First-principles data

Crystal, Space group, Case, Method, Remark, γ_surf [J/m²]
MoMn2O5(114) slab, #141, -, DFT (r2SCAN), may be polar, 0.62
CoMo(10-2) slab, #11, -, DFT (PBEsol), -, 2.97
ZrReN2, Pnma, (111) surface, DFT (PBEsol), -, 1.65
ordered K0.75Li0.25Ge(011) slab, #62, -, DFT (r2SCAN), -, 0.28